Calculated properties

Task: estimate the RPBE on r2SCAN geometries result for Ir solute in VN (vanadium nitride) (#187) (Δμi ≤ 0 and vacancy E_f ≥ 0 as the only bounds on the rich limits, no limits from other compounds) (remark: the same calculation in r2SCAN missed its lab check).
Answer: equilibrium Ea for V-vacancy-assisted diffusion from the ground-state site, V-rich 6.12 eV and activation energy for V-vacancy-mediated diffusion at equilibrium under N-rich conditions, referenced to the most stable site 4.18 eV

Task: estimate the RPBE on r2SCAN geometries result for In solute in V2N (vanadium nitride) (#162) (Δμi ≤ 0 and vacancy E_f ≥ 0 as the only bounds on the rich limits, no limits from other compounds) (remark: the same calculation in r2SCAN missed its lab check; this route is in doubt).
Answer: equilibrium Ea for V-vacancy-assisted diffusion from the ground-state site, V-rich 4.65 eV and activation energy for V-vacancy-mediated diffusion at equilibrium under N-rich conditions, referenced to the most stable site 3.37 eV